Computed values

- Ca2AlNbO6 [C2/m]: r2SCAN electron mass (along b) 0.79 m_e, electron mass (at 2° from c) 1.2 m_e, electron mass (at 2° from the normal to the bc plane) 7.4 m_e
- Tl₅MnCl₈ [Cmmm, No. 65]: r2SCAN+U+rVV10 electron mass (along b) 17 m_e, electron mass (along a) 27 m_e
- Cs2Na2USe4 [C2/m]: r2SCAN+rVV10 electron mass (at 22° from [101]) 37 m_e, electron mass (along b) 38 m_e
- Li₄CrSbO₆ [C2, No. 5]: r2SCAN+U electron mass (at 3° from the normal to the bc plane) 0.74 m_e, electron mass (along b) 0.77 m_e, electron mass (at 3° from c) 1.4 m_e
- AsSBr [P2₁/c, No. 14]: r2SCAN+rVV10 electron mass (along b) 0.70 m_e, electron mass (at 4° from a) 0.81 m_e, electron mass (at 4° from the normal to the ab plane) 1.3 m_e
- CeBr3Cl [Imma]: r2SCAN+rVV10 electron mass (along a) 4.3 m_e
- Li₈P₂S [Immm, No. 71]: r2SCAN electron mass (along c) 0.36 m_e, electron mass (along a) 0.41 m_e, electron mass (along b) 0.88 m_e
- AsCl₅ [Pmmn, No. 59]: r2SCAN+rVV10 electron mass (along b) 0.58 m_e, electron mass (along a) 0.70 m_e, electron mass (along c) 3.0 m_e
- chloraluminite (AlCl₃·6H₂O): r2SCAN+rVV10 electron mass (in the ab plane) 0.44 m_e, electron mass (along c) 0.48 m_e
- Ca₂RhRuO₆ [P2₁/c, No. 14]: r2SCAN electron mass (at 21° from [101]) 0.45 m_e, electron mass (along b) 0.54 m_e, electron mass (at 14° from [10−1]) 0.59 m_e
- YAg₂SbS₄ [P2/m, No. 10]: r2SCAN electron mass (along b) 0.17 m_e, electron mass (at 7° from c) 0.33 m_e, electron mass (at 7° from the normal to the bc plane) 0.52 m_e
- CsCuHgS2 [P2/c]: r2SCAN+rVV10 electron mass (at 3° from [10−1]) 0.40 m_e, electron mass (along b) 0.85 m_e, electron mass (at 8° from [101]) 1.2 m_e